{"compound": "3C-SiC", "space_group": "F-43m", "method": "r2SCAN", "energy relative to the R3m phase [meV atom⁻¹]": 0.00}